Simulation summary

LaPdZn4 intermetallic (Pmma) by r2SCAN -> L* (CIELAB colour) 82, CIE a* -1, colour coordinate b* 4, C* 4
Ti2MnCo3 intermetallic (Cmmm) by r2SCAN -> number of 3d electrons per titanium atom in filled states 3.0, normalized first moment of the occupied Ti 3d projected density of states about E_F -2.45 eV, number of 3d electrons per manganese atom in filled states 5.7, normalized first moment of the occupied Mn 3d projected density of states about E_F -2.63 eV, number of 3d electrons per cobalt atom in filled states 7.8, normalized first moment of the occupied Co 3d projected density of states about E_F -2.43 eV
Ti2VSb (titanium vanadium antimonide) (P4_2/mmc) by r2SCAN + spin-orbit coupling -> vanadium orbital moment m_orb for S ∥ c -0.016 Bohr magnetons, V orbital moment for magnetization along the a axis -0.020 Bohr magnetons
La3Ru3Zn8 intermetallic (Immm) by r2SCAN -> d_NN(Ru–Zn) 2.52 Å, d_NN(La–Ru) 2.93 Å, d_NN(La–Zn) 3.08 Å